When Ta4Co4Si7 [I4/mmm] is calculated with r²SCAN, the computed band gap is 0.0 eV.
When Sm2ZrS5 [Pnma] is calculated with HSE06 (remark: 4f levels left out), the computed band gap is 1.9 eV.
When AgScI4 [P2/m] is calculated with HSE06, the computed band gap is 1.9 eV.
We ran HSE06 on NaFeTiTe3 [P-1] and found that its computed band gap is 0.7 eV.
We ran r²SCAN+rVV10 on K2SmBiSe4 [P2/m] (remark: 4f levels left out) and found that its computed band gap is 2.2 eV.
When LuBe13 [Fm-3c] is calculated with r²SCAN, the computed band gap is 0.0 eV.
When Rb2SiS3 [C2/m] is calculated with GW (G₀W₀@r²SCAN), the computed band gap is 5.1 eV.
In experiments on Ga2Te3 (defect zincblende, F-43m), the band gap is 1.35 eV. We ran HSE06 on gallium(III) telluride [I41md] and found that its computed band gap is 1.6 eV.
We ran HSE06 on Na4Sr2GeP4 [Cc] and found that its computed band gap is 1.3 eV.
When Fr3Sr2F7 [I4/mmm] is calculated with r²SCAN, the computed band gap is 6.1 eV.
When Fr2AgF6 [I4/mmm] is calculated with HSE06, the computed band gap is 2.0 eV.
We ran HSE06 on LiEuBi [Pnma] and found that its computed band gap is 0.2 eV.